First-principles data

RPBE//rev-vdW-DF2 run on adsorbed CH2ICH on Ru(0001) (remark: the same calculation in rev-vdW-DF2 missed its lab check; some starts fell apart, so it may be short-lived) finished: formation energy (against CH4(g), HI(g) and H2(g)) = 2.07 eV
HSE06 (relaxed in HSE06) run on interstitial O in amorphous InGaZnO4 of low density (4.75 g/cm³), at a site where it rests at charge 0 as a peroxide ion, with O bonded to Ga at 1.91 Å, Zn at 2.03 Å, and O bonded to Ga at 1.89 Å, Zn at 2.20 Å, Fermi level at the conduction band minimum, against ½O2 (remark: a learned potential made the glass; not checked against measurements, and a related check on crystals missed; one site in one model; a lower form of another sort isn't counted) finished: formation energy (charge -1) = 0.44 eV